- Y2Mn4SnSi3 (Amm2): DFT-PBEsol net spin moment 0.71 μB per atom
- PtTiTe3S (P3m1), on the lattice of PtPdTe3S: rVV10 net spin moment 0.06 μB per atom
- CsFeF6 (R-3m), on the lattice of FrFeF6: DFT (r2SCAN) net spin moment 0.38 μB per atom
- FeSnSi (I4/mmm): GAM net spin moment 0.39 μB per atom